First-principles data

single K atom on freestanding 1H-MoS2 monolayer with an S divacancy formed by removing the top and bottom S atoms of one column, relaxed adsorption geometry / r²SCAN+rVV10 / shortest K–S distance d_min 3.48 Å